Computed values

Compound & Space group & Case & Functional & Result \\
\hline
rhombohedral Y$_{3}$Co$_{7}$Ru$_{2}$ & #166 & - & r2SCAN+rVV10 & density of states within about 0.4 eV of the Fermi energy 0.817 states/eV per atom; spin polarization P close to the Fermi level -44.51 %; maximum atom-resolved spin moment 1.804 μB \\
orthorhombic In$_{2}$Sb$_{2}$B$_{3}$N$_{7}$ & #44 & lattice parameters set to In$_{2}$Al$_{2}$B$_{3}$N$_{7}$ values & r2SCAN & density of states within about 0.4 eV of the Fermi energy 0.095 states/eV per atom \\
orthorhombic HfZrTi$_{6}$N$_{8}$ & #69 & +4.5% shear deformation between [100] and [010] & PBEsol & density of states within about 0.4 eV of the Fermi energy 0.395 states/eV per atom; strain energy per atom 10.03 meV atom⁻¹; τ 7.142 GPa \\
trigonal Hf$_{3}$Zr$_{2}$VN$_{6}$ & #156 & biaxial ε$_{∥}$ = -1%, (0001) plane & HISS & density of states within about 0.4 eV of the Fermi energy 0.253 states/eV per atom; strain energy per atom 4.351 meV atom⁻¹; mean in-plane stress σ$_{∥}$ (positive = tensile) -6.708 GPa \\
trigonal BaRhPO$_{6}$ & #163 & - & r2SCAN & density of states within about 0.4 eV of the Fermi energy 0.581 states/eV per atom \\
W2MoCrN4 & P-6m2 & - & BEEF-vdW & density of states within about 0.4 eV of the Fermi energy 0.570 states/eV per atom \\
Ti3Bi2Sb & Cmcm & on the lattice of Hf3Bi2Sb & r2SCAN & density of states within about 0.4 eV of the Fermi energy 0.799 states/eV per atom \\
Ta3WCo8 & R3m & no spin & optB86b-vdW & density of states within about 0.4 eV of the Fermi energy 1.480 states/eV per atom \\